Simulation summary

We ran B1WC on BeCu2GeSe2S2 (space group C2) and found that its calculated band gap is 1.31 eV.
We ran DFT-r2SCAN on Ag2CuSbTe4 (space group I-42m) (+2% uniaxial strain along [100], other dimensions held) and found that its density of states within about 0.2 eV of the Fermi level is 0.374 states/eV per atom, its energy relative to the unstrained cell is 2.223 meV/atom and its uniaxial stress, positive in tension is 1.099 GPa.
We ran r2SCAN+SOC on Ta4V2C3 (space group P3m1) and found that its density of states within about 0.2 eV of the Fermi level is 0.308 states/eV per atom.
We ran DFT-r2SCAN on MoRhCu (space group Imm2) and found that its energy of formation is -0.05 eV per atom.
We ran DFT-HSE06 on NaBiSn2O6 (space group Imm2) and found that its calculated band gap is 3.55 eV.
When Sr2ZrPbO6 (space group R3) is calculated with DFT-r2SCAN (remark: doubtful), the mean electronic relative permittivity is 4.528, the long-wavelength refractive index (mean over directions) is 2.128 and the birefringence (extraordinary less ordinary index) is -0.035.
We ran vdW-DF3-opt2 on VCr3B2 (space group Fmm2) (+1.6% uniaxial strain along [001]) and found that its volume is 9.6 Å³ per atom.
We ran MACE-MPA-0 (machine-learned potential) on LaPdNiP2 (space group I-4m2) (remark: without LO-TO splitting) and found that its top optical phonon is 329 cm⁻¹.
When Hg2Zn2Se3Te (space group C2) is calculated with Stillinger-Weber (force field), the lowest optical phonon at the zone centre (negative if imaginary) is 69.23 cm⁻¹.
When AgIrS2 (space group P-3m1) is calculated with DFT-r2SCAN (remark: without LO-TO splitting), the top optical phonon is 332 cm⁻¹.
We ran r2SCAN+D3(BJ) on InGa3Te3S (space group P3m1) (+1% biaxial strain in the (0001) plane) and found that its calculated smallest direct gap is 0.778 eV.
We ran DFT-r2SCAN on K2HfCl2I4 (space group C2/m) (+2.4% uniaxial strain along [001]) and found that its lattice constant a is 13.00 Å, its lattice constant b is 8.182 Å, its lattice constant c is 8.326 Å, its density is 4.043 g/cm³, its mean distance to the nearest neighbour is 2.817 Å and its shortest distance from Cl to its first shell of neighbours is 2.423 Å.
We ran RS-DDH on Hf3TiO8 (space group C2/m) and found that its calculated smallest direct gap is 4.500 eV.
When Rb2MgC2O6 (space group R-3m) is calculated with DFT-PBEsol, the volume is 13.0 Å³ per atom.
When Ruddlesden-Popper barium orthostannate (space group I4/mmm) (+0.5% uniaxial strain along [001]) is calculated with DFT-HSE06, the calculated band gap is 4.42 eV.
We ran DFT-HSE06 on Sr6Bi3IBr2 (space group C2/m) (+1.5% biaxial strain in the (001) plane) and found that its lowest optical phonon at the zone centre (negative if imaginary) is 11.84 cm⁻¹.